Computed values

compound & space group & method & result \\
\hline
VNiIrPt & Pmmm & MS-B86bl & D(E) averaged from about 0.2 eV below to about 0.2 eV above E$_{F}$ 0.861 states/eV per atom; mean carrier speed at the Fermi energy 3.165 10⁵ m/s; near-E$_{F}$ spin polarization 18.40 %; maximum site-projected spin moment 0.777 μB \\
CaF2-type PtAl$_{2}$ & - & DFT (LDA) & D(E) averaged from about 0.2 eV below to about 0.2 eV above E$_{F}$ 0.392 states/eV per atom; mean carrier speed at the Fermi energy 9.945 10⁵ m/s \\